Calculated properties

At the DFT-r2SCAN level, BaCa(O2)2 [#123] shows a ρ of 4.57 g/cc, a decomposition energy (negative if stable) of 170 meV/atom and an atomization energy per atom of 4.52 eV atom⁻¹.